First-principles data

With r2SCAN, we obtain for CaCu2GaF8 (C2/m, #12) a calculated insulating-spin bandgap of 2.88 eV.
With r²SCAN+U+rVV10, we obtain for Cs4NaCr3Br12 (Im-3m, #229) a calculated insulating-spin bandgap of 3.96 eV.